Calculated properties

Calculations on holes in YZnGe (P63/mmc) with HSE06 + spin-orbit coupling yield a Seebeck coefficient at 900 K (doping 1e+18 per cm³) of -18 μV/K, a Seebeck coefficient at 900 K (doping 1e+19 per cm³) of -18 μV/K, a Seebeck coefficient at 900 K (doping 1e+20 per cm³) of -18 μV/K and a Seebeck coefficient at 900 K (doping 1e+21 per cm³) of -19 μV/K.
Calculations on SrHgSn (P63mc) with PBEsol + spin-orbit coupling yield a resistivity at 300 K of 74 μΩ cm.